Calculated properties

* strontium ruthenium oxide (SrRuO3) (P63mc), at 10 gigapascals: GGA-PBEsol mean density of states in a window of roughly ±0.2 eV centred on E_F 0.662 states/eV per atom
* calcium lutetium zirconium oxide (CaLu2ZrO6) (R3): MACE-MPA-0+D3(BJ) (machine-learned potential) bulk modulus K 146 GPa
* SrCuTeO6 (P312): r²SCAN magnetization M 0.11 Bohr magnetons per atom
* mercury zinc telluride (Hg3ZnTe4) (Amm2): r²SCAN calculated density 7.243 g/cc, ⟨d_NN⟩ 2.753 Å
* scandium indium tin selenide (Sc3In3SnSe8) (R-3m): PET-MAD-S 1.6 (machine-learned potential) atomic volume 27.1 Å³ per atom
* Na3TaF8 (C2/c), +2% biaxial strain in the (100) plane, other dimensions held: GGA-PBEsol energy relative to the unstrained structure 2.033 meV atom⁻¹, average in-plane stress (σ_xx + σ_yy)/2 (tensile > 0) 1.743 GPa
* gold scandium sulfide (Au5ScS4) (P-1): PET-MAD-S 1.6 (machine-learned potential) bulk modulus K 62 GPa
* intermetallic RuCoAg2Al6 (P3m1): HSEsol+SOC atomic volume 15.5 Å³ per atom
* Hf4Nb4Mo (I4/mmm), +2.4% uniaxial strain along [100]: PET-OMAD-S (machine-learned potential) atomic volume 19.0 Å³ per atom
* AuSnSb (P3m1): PET-OMAD-S (machine-learned potential) formation enthalpy -0.08 eV atom⁻¹
* TaSn2S3Se3 (P3m1): HSE06+D3(BJ) mean density of states in a window of roughly ±0.2 eV centred on E_F 0.185 states/eV per atom
* intermetallic NbRuMo6 (P4/mmm): r²SCAN (remark: doubtful: two programs disagree under PBEsol) extinction coefficient at 589 nm 4.406, extinction coefficient at 193 nm 3.300
* Ti5CuNi2 (P4/mmm): HSE06 calculated E_gap 0.00 eV
* gold silicide (AuSi) (P63/mmc): r2SCAN-L atomic volume 18.4 Å³ per atom
* CeCo3B2 (P6/mmm): SOGGA calculated E_gap 0.00 eV; vs measured: band gap 0 eV (a metal, no gap)
* lead vanadium oxide (Pb2VO4) (I4/mmm), lattice fixed to that of Ba2VO4: HSE06 largest atomic spin magnetic moment 0.848 μB
* CdCrSi4O10 (P4/ncc): HSE06 formation enthalpy -2.58 eV atom⁻¹
* C7H16F3NO3S (P-1), at 2 gigapascals: r2SCAN+D3(BJ) effective mass of electrons 1.10 m_0
* B2 RhGa (Pm-3m): optB88-vdW mean density of states in a window of roughly ±0.2 eV centred on E_F 0.450 states/eV per atom, Fermi velocity averaged over the Fermi surface 4.408 10⁵ m/s, elastic constant C11 210.4 GPa, elastic constant C12 139.8 GPa
* barium cobalt germanide (BaCo2Ge) (P63/mmc): PBEsol+DMFT maximum PM-phase persistent d-shell moment 0.543 μB, largest unscreened (instantaneous) d-shell local moment 1.446 μB, mass enhancement factor 1.903
* K2TiBr4I2 (C2/m), at 1.5 gigapascals: HSE06 length of lattice vector a 13.06 Å, b-axis lattice constant 7.275 Å, c 7.383 Å, calculated density 4.001 g/cc, ⟨d_NN⟩ 2.745 Å, shortest I–neighbor distance in the first coordination shell 2.747 Å
* MAX-phase Ta2GaC, (0001)-plane biaxial strain: +1%: LDA calculated E_gap 0.00 eV
* Ni2SiO4 (Fd-3m), (001)-plane biaxial strain: +3%, cell clamped out of plane: HSE06 calculated E_gap 4.45 eV
* intermetallic MnFeCo2Ni (Fmm2): GGA-PBEsol length of lattice vector a 2.793 Å, b-axis lattice constant 3.885 Å, c 19.59 Å, calculated density 8.976 g/cc, ⟨d_NN⟩ 2.393 Å, shortest Co–neighbor distance in the first coordination shell 2.393 Å